Simulation summary

We ran r2SCAN meta-GGA on magnesium germanium nitride [I-42d] and found that its lowest optical phonon at the zone centre (negative if imaginary) is 259.1 cm⁻¹, its mean lattice thermal conductivity at 300 K is 67.16 W/(m K), its lattice thermal conductivity across the c axis at 300 K is 66.17 W/(m K), its lattice thermal conductivity along the c axis at 300 K is 69.13 W/(m K) and its mean lattice thermal conductivity at 300 K with a single isotope of each element is 75.21 W/(m K).